First-principles data

Crystal	Space group	Case	Functional	Remark	Enthalpy difference with respect to the P31 structure [meV atom⁻¹]
monoclinic C2H5NO2	No. 4	under an applied pressure of 4 GPa	PBEsol+D3(BJ)	doubtful: it includes the strain energy of another functional's geometry	-2.71